Simulation summary

Ir (Fm-3m) (in shear on (111) along [1-10], other stresses relaxed) was studied in r²SCAN (remark: past the first instability in r2SCAN), where its shortest Ir-Ir distance (among the unstrained crystal's neighbours, at the highest stress) equals 2.63 Å and its longest Ir-Ir distance (among the unstrained crystal's neighbours, at the highest stress) equals 2.92 Å.